Computed values

| Crystal | Space group | System | Method | Remark | Result |
|---|---|---|---|---|---|
| EtCpH adsorbed on Ru(10-15) | - | EtCpH: 1-ethylcyclopentadiene | RPBE//rev-vdW-DF2 | the same calculation in rev-vdW-DF2 missed its lab check | adsorption energy (negative if bound) -1.35 eV; formation energy (against CH4(g) and H2(g)) 6.59 eV |
| a-InGaZnO$_4$ at a low density of 5.24 g/cm³ | - | O atom (bonded to 1 Ga and 2 Zn; 3.06 Å from the defect) at interstitial H (charge -1; as H on metal; nearest metals Ga at 1.6 Å, Zn at 3.1 Å, Zn at 3.2 Å, Ga at 3.2 Å and Zn at 3.3 Å) | HSE06 on r2SCAN geometries | such values missed their lab check; a learned potential made the glass; usually not the lowest form at this charge | quadrupole coupling C_Q of ¹⁷O 5.85 MHz |
| amorphous SiO$_2$ with 4.1 OH/nm² | - | reaction O-H* + (O)2BCl* → (O)3B* + HCl (later ligand exchange; following O-H* + BCl3 → O-BCl2* + HCl and then O-H* + O-BCl2* → (O)2BCl* + HCl; the grafted B is bonded to two O of the surface), 1.45 nm² cell | RPBE//r2SCAN+rVV10 | not checked against measurements; may be largely strain; one patch of a glass that a learned potential made | reaction energy (to the separated products) 1.32 eV; reaction energy (to the adsorbed products, before desorption) 1.31 eV; desorption energy of the gaseous product 0.01 eV |
| aluminium (Al) | Fm$\bar{3}$m | - | GGA-PBEsol | not checked against measurements | Al Frenkel pair formation energy (defects far apart) 3.61 eV |
| antipolar Pbca phase of ZrO$_2$ with Ba substituted on 3.12% of the cation sites and 1.56% of the O sites vacant for charge compensation | - | clamped to the polar phase's (001) plane at 0% biaxial strain, in its own lowest orientation, one quasi-random Zr31BaO63 cell | r2SCAN meta-GGA | not checked against measurements | energy relative to the polar Pca21 film -10.1 meV per formula unit |
| antipolar Pbca Hf$_{0.5}$Zr$_{0.5}$O$_2$ (100) slab in vacuum (8 cation layers) | - | indexed on a 10.0 × 5.2 × 5.1 Å cell, Hf and Zr in alternate planes, bare | r2SCAN+rVV10 | not checked against measurements | surface stress along the cell's 5.06 Å edge (positive if tensile) -2.35 N/m; surface stress perpendicular to the cell's 5.06 Å edge (positive if tensile) 0.77 N/m; magnitude of the shear surface stress along the cell's 5.06 Å edge 0.11 N/m |
| m-hafnium dioxide | - | H–H complex (H$_{i}$–H$_{i}$), in its lowest form at each charge | HSE06 hybrid DFT | the pair may not be bound; not checked against measurements | lowest principal value of the elastic dipole (positive if it expands the crystal) (charge +2, Fermi level at the valence band top) -2.7 eV; middle principal value of the elastic dipole (positive if it expands the crystal) (charge +2, Fermi level at the valence band top) 3.4 eV; highest principal value of the elastic dipole (positive if it expands the crystal) (charge +2, Fermi level at the valence band top) 11.7 eV |
| *CCHCHCHCCHO + *O → *CCCHCHCCHO + *OH on Mo(111) | - | - | harmonic transition-state theory on rev-vdW-DF2 | this method missed its lab check on barriers | log10 of the forward rate constant in s⁻¹ (200 °C, per site at unit coverages) 2.5; log10 of the forward rate constant in s⁻¹ (300 °C, per site at unit coverages) 4.3; log10 of the forward rate constant in s⁻¹ (400 °C, per site at unit coverages) 5.6; log10 of the backward rate constant in s⁻¹ (300 °C, per site at unit coverages) 3.3 |
| SiH3(NMe2) adsorbed on fluorinated rutile TiO2(110), with 5.2 terminal F and 5.2 bridging F per nm² | - | coverage 0.87 per nm², intact | rev-vdW-DF2//r2SCAN+rVV10 | not checked against measurements; the gap nearly closes, so it's sensitive to the cell and method; depends on the slab's thickness; the surface is metastable, as it has a lower form; at best metastable, as a reacted form is lower in r2SCAN+rVV10 | adsorption energy (negative if bound) -0.72 eV |
| polycrystalline fluorite CoSi2 interconnect line with no liner | - | trench twice as deep as wide, 295 K, diffuse walls, grains as long as the conductor is wide | LAK + a Boltzmann-Landauer line model | not checked against measurements; some of the line model's inputs missed their lab checks; the grain boundaries' resistance may not be converged; a grain boundary is taken without spin, though a magnetic state lies lower; the grain boundaries' resistance may depend on the cell | resistance per length (8 nm wide trench) 3880 Ω/μm; resistance per length (10 nm wide trench) 2080 Ω/μm; resistance per length (15 nm wide trench) 690 Ω/μm; resistance per length (20 nm wide trench) 322 Ω/μm; resistance per length (50 nm wide trench) 32.7 Ω/μm |
| Si(001)-(2×1):H surface, apart from the reacting sites | - | reaction NH3(g) → NH2* + H* (dissociative adsorption) at the two atoms of one dimer (bare Si and bare Si), 2.36 nm² cell | transition-state theory on RPBE//r2SCAN+rVV10 | r2SCAN+rVV10 missed its lab check on barriers | log10 of the rate constant of crossing the barrier in s⁻¹ (from the adsorbed state, 1000 °C) 10.4 |
| TiN | Fm-3m | B step (close-packed, with a triangular microfacet) on the N-ended (111) surface, unreconstructed, one layer high, from the vicinal (331) surface with terraces 6.0 Å wide, second lowest-energy edge termination in PBEsol at midway chemical potentials, whose least coordinated atom is N with 2 neighbours, with 0.33 more N atoms per period than the crystal and its terraces would have | RPBE on rescaled PBEsol geometries | such dipoles came out smaller than the few measured ones | step dipole moment per period (positive if it lowers the work function) -0.236 D |